At the revPBE+D3(BJ) level, SrHgPBr (Pmm2, #25) (-2% uniaxial strain along [010]) shows a volume of 27.9 Å³ per atom.